crystal; system; method; remark; result
alpha-Al₂O₃; point defect Zn_Al, charge +1, spin 1, about C3 symmetry, nucleus: O with 3 Al at 1.90 to 1.99 Å and 1 Zn at 2.08 Å, with the most spin, mean of 3 alike; hybrid DFT (HSE06); -; Np↑ − Np↓ in the atom's PAW sphere 0.309 electrons
CoCp(CO)2 adsorbed on Ru(0001), with a quarter layer of O in hcp hollows (2×2); coverage 0.99 per nm², intact; vdW-DF2; -; shortest C-Ru bond length between adsorbate and surface 2.20 Å
gaseous LaH2(NH2)⁻; doublet, anion of: amidodihydridolanthanum; ωB97X-D3(BJ); -; "La partial atomic charge (Hirshfeld) 0.01 e; Hirshfeld net atomic charge of each hydrogen atom bonded only to the central lanthanum atom -0.32 e; Hirshfeld charge of the amido ligand -0.36 e; Hirshfeld spin population on the La atom 0.97; Hirshfeld spin density on each terminal H of the central La atom 0.01; Hirshfeld spin on NH2 0.01"
an extra Al atom in silicon-rich hydrogenated amorphous silicon nitride (SiN:H) with 13% H; charge +1, mean over cells; r2SCAN+rVV10 on r2SCAN geometries; "not checked against measurements; the glass is a bond-switching model"; migration energy barrier to a distance of 10 Å, referenced to the lowest site 3.41 eV